First-principles data

## Ag7Cu2Sn3 (P3m1)
PBEsol+D3(BJ) results
average DOS within approximately ±0.4 eV of the Fermi level: 0.323 states/eV per atom

## GaCo2Ge (#225), uniaxial [111] strain of +2.25%, laterally clamped
DFT-PBEsol results
mean NN distance: 2.480 Å
shortest Co nearest-neighbour distance: 2.479 Å
maximum first-shell bond length around cobalt: 2.537 Å

## VTi2Zr (#123)
DFT-r2SCAN results
R(589 nm): 51.90 %
real part of the complex refractive index at 589 nm: 2.837
extinction coefficient at 589 nm: 2.978
real part of the complex refractive index at 193 nm: 0.900
extinction coefficient at 193 nm: 1.974

## ZrTeSe (P-3m1), on the lattice of PdTeSe
vdW-DF results
average DOS within approximately ±0.4 eV of the Fermi level: 0.365 states/eV per atom